PET-OMAD-S (machine-learned potential) run on Al2Ga2B3As7 in I-4m2 finished: compression modulus = 87 GPa
MACE-MPA-0 (machine-learned potential) run on WTiHfN3 in I4mm finished: compression modulus = 271 GPa
r2SCAN meta-GGA run on InPSSe3 in P1 finished: compression modulus = 20 GPa
WC run on In2ZnHf in P4/mmm finished: compression modulus = 100 GPa
r2SCAN meta-GGA run on Ag4Al in Immm finished: compression modulus = 107 GPa
DFT (PBEsol) run on SnLuSbO6 in P312 finished: compression modulus = 156 GPa
DFT (PBEsol) run on YBaNO in P4/mmm finished: compression modulus = 110 GPa
DFT (PBEsol) run on Ga5P2As2Sb in R3m finished: compression modulus = 69 GPa
DFT (PBEsol) run on Pd2SrBaAs2 in P-3m1 finished: compression modulus = 70 GPa
rVV10 run on Y4O4I3Br in Cm finished: compression modulus = 40 GPa
rigid-ion Morse (force field) run on SnGeTiO6 in P312 finished: compression modulus = 224 GPa
PET-OMat-S (machine-learned potential) run on ScAg2Ge in P4/mmm finished: compression modulus = 79 GPa
PET-OMAD-S (machine-learned potential) run on TlKBr2 in P4/mmm finished: compression modulus = 19 GPa
HSE06 hybrid DFT run on RhZrLu2 in P4/mmm finished: compression modulus = 85 GPa
rVV10 run on ordered VSe0.75S1.25 in Cm finished: compression modulus = 40 GPa
PET-OMat-S (machine-learned potential) run on Cu2NiGeS4 in I-4 finished: compression modulus = 76 GPa